S2 Se1 Sn4 Te1 [Cmmm, orthorhombic], on the lattice of Pb4S2SeTe
functional: LAK
calculated band gap: 0.0 eV

ferroelectric lithium niobate [R3c, rhombohedral]
functional: DFT (r2SCAN)
calculated band gap: 4.0 eV
expt.: band gap 4.0 eV (trigonal)